{"compound": "a-InGaZnO4 at a low density of 5.24 g/cm³", "system": "O atom (bonded to 1 Ga and 2 Zn; 3.15 Å from the defect) at interstitial H (charge -1; as a hydroxyl; nearest metals Zn at 2.4 Å, Zn at 2.5 Å, Zn at 2.6 Å, In at 3.1 Å and Ga at 3.3 Å)", "method": "r²SCAN", "remark": "not checked against measurements; a learned potential made the glass; metals trap two of the electrons, and in HSE06 such forms are almost never as stable as charge +1; includes a lasting rearrangement of the glass; without the cell's charged background, about 0.2 eV higher per unit of positive charge; with the core hole its sign may differ", "initial-state O 1s binding-energy shift (relative to its element's mean in the defect-free film) [eV]": -0.17, "initial-state O 1s binding-energy shift (relative to the same atom without the defect) [eV]": 0.33}